First-principles data

1. Li2Ca2P6O18·8H2O (P-1, triclinic): r²SCAN electron effective mass m_e* at 12° to [011] 0.53 m0, electron effective mass m_e* at 20° to [1−11] 0.55 m0, electron effective mass m_e* at 13° to [11−1] 0.58 m0
2. bismuth scandium fluoride (BiScF6) (R-3, rhombohedral): r²SCAN electron effective mass in the ab plane 1.1 m0, electron mass parallel to the c-axis 1.1 m0
3. C7H11N3O4 (P21, monoclinic): r2SCAN+rVV10 electron effective mass along b 9.1 m0, electron effective mass perpendicular to the bc plane 11 m0
4. sodium lithium molybdenum oxide (Na3LiMo2O6) (P-1, triclinic): r2SCAN+U electron effective mass m_e* at 13° to [110] 2.4 m0, electron effective mass m_e* at 18° to [1−11] 3.7 m0, electron effective mass m_e* at 19° to [1−1−1] 11 m0